Simulation summary

When Fe2CoAl (P4mm) is calculated with r²SCAN, the average Bader volume per Fe atom is 12.8 Å³, the average Bader volume per Co atom is 14.8 Å³ and the average Bader volume per Al atom is 6.8 Å³. We ran r2SCAN+U on BaCoO7P2 (P-1) and found that its average Bader volume per Ba atom is 23.6 Å³, its average Bader volume per Co atom is 10.6 Å³, its average Bader volume per P atom is 2.8 Å³ and its average Bader volume per O atom is 14.9 Å³. We ran r2SCAN+rVV10 on TiHSeCl (R3m) and found that its average Bader volume per Ti atom is 8.7 Å³, its average Bader volume per H atom is 4.8 Å³, its average Bader volume per Se atom is 26.0 Å³ and its average Bader volume per Cl atom is 23.4 Å³. We ran r²SCAN on Cu3Se3Y (R-3) and found that its average Bader volume per Y atom is 14.9 Å³, its average Bader volume per Cu atom is 13.9 Å³ and its average Bader volume per Se atom is 27.2 Å³. When CaPPd (P-6m2) is calculated with r²SCAN, the average Bader volume per Ca atom is 13.5 Å³, the average Bader volume per Pd atom is 22.6 Å³ and the average Bader volume per P atom is 23.5 Å³. When CePa3Se8 (R-3m) is calculated with r2SCAN+rVV10, the average Bader volume per Ce atom is 20.7 Å³, the average Bader volume per Pa atom is 20.5 Å³ and the average Bader volume per Se atom is 30.1 Å³. We ran r2SCAN+U on LiTlNpI6 (P-31c) and found that its average Bader volume per Li atom is 4.4 Å³, its average Bader volume per Tl atom is 34.6 Å³, its average Bader volume per Np atom is 21.5 Å³ and its average Bader volume per I atom is 53.7 Å³. When AtPZn2 (I-42d) is calculated with r2SCAN+rVV10, the average Bader volume per Zn atom is 16.9 Å³, the average Bader volume per P atom is 27.1 Å³ and the average Bader volume per At atom is 44.2 Å³. When Ag2Au3Ba8 (Cmmm) is calculated with r²SCAN, the average Bader volume per Ba atom is 35.5 Å³, the average Bader volume per Ag atom is 52.5 Å³ and the average Bader volume per Au atom is 44.7 Å³. We ran r2SCAN+rVV10 on Sr3Pa2PuP6 (C2/m) and found that its average Bader volume per Sr atom is 19.2 Å³, its average Bader volume per Pa atom is 20.8 Å³, its average Bader volume per Pu atom is 21.5 Å³ and its average Bader volume per P atom is 31.2 Å³. When Au3Hf3Rh2 (P-62m) is calculated with r²SCAN, the average Bader volume per Hf atom is 13.0 Å³, the average Bader volume per Rh atom is 19.3 Å³ and the average Bader volume per Au atom is 22.2 Å³. We ran r²SCAN on Gd3P4Pd7 (C2/m) and found that its average Bader volume per Gd atom is 16.0 Å³, its average Bader volume per Pd atom is 17.1 Å³ and its average Bader volume per P atom is 17.1 Å³. We ran r²SCAN on N2PSc4 (Cmcm) and found that its average Bader volume per Sc atom is 10.8 Å³, its average Bader volume per P atom is 26.9 Å³ and its average Bader volume per N atom is 15.3 Å³. We ran r²SCAN on Zr3NbCu2 (P4/mmm) and found that its average Bader volume per Zr atom is 16.4 Å³, its average Bader volume per Nb atom is 22.4 Å³ and its average Bader volume per Cu atom is 19.4 Å³. When Fe5P3Sr (Cmcm) is calculated with r²SCAN, the average Bader volume per Sr atom is 17.2 Å³, the average Bader volume per Fe atom is 11.6 Å³ and the average Bader volume per P atom is 18.5 Å³. We ran r²SCAN on La6RuZn2 (Amm2) and found that its average Bader volume per La atom is 28.7 Å³, its average Bader volume per Ru atom is 28.4 Å³ and its average Bader volume per Zn atom is 30.8 Å³. When Br6MnSrTl (P-3) is calculated with r2SCAN+U+rVV10, the average Bader volume per Tl atom is 27.0 Å³, the average Bader volume per Sr atom is 20.0 Å³, the average Bader volume per Mn atom is 12.6 Å³ and the average Bader volume per Br atom is 38.8 Å³. We ran r²SCAN on Au2InU (Fm-3m) and found that its average Bader volume per U atom is 20.2 Å³, its average Bader volume per Au atom is 23.9 Å³ and its average Bader volume per In atom is 19.6 Å³. We ran r²SCAN on Ru2Ti3Zr (P4/mmm) and found that its average Bader volume per Zr atom is 21.0 Å³, its average Bader volume per Ti atom is 11.3 Å³ and its average Bader volume per Ru atom is 21.0 Å³. We ran r²SCAN on Al3CuGa4La2 (P-4m2) and found that its average Bader volume per La atom is 23.1 Å³, its average Bader volume per Cu atom is 17.2 Å³, its average Bader volume per Ga atom is 24.8 Å³ and its average Bader volume per Al atom is 12.1 Å³. When Rh3Zn4 (R-3) is calculated with r²SCAN, the average Bader volume per Rh atom is 16.5 Å³ and the average Bader volume per Zn atom is 11.0 Å³. We ran r2SCAN+rVV10 on Bi2Ca3HLi (Pnma) and found that its average Bader volume per Li atom is 3.7 Å³, its average Bader volume per Ca atom is 15.5 Å³, its average Bader volume per Bi atom is 55.1 Å³ and its average Bader volume per H atom is 13.3 Å³. We ran r2SCAN+U+rVV10 on CsSn2VBr8 (P-1) and found that its average Bader volume per Cs atom is 38.1 Å³, its average Bader volume per Sn atom is 24.9 Å³, its average Bader volume per V atom is 10.3 Å³ and its average Bader volume per Br atom is 37.3 Å³. When Co3Zr2 (Immm) is calculated with r²SCAN, the average Bader volume per Zr atom is 14.6 Å³ and the average Bader volume per Co atom is 15.9 Å³.